Pd2P (Cmc2_1, No. 36), tellurium replacing phosphorus (Te_P) (9-fold site), 25% Te by LDA => density of electronic states g(E) within roughly 0.4 eV on either side of the Fermi level 0.359 states/eV per atom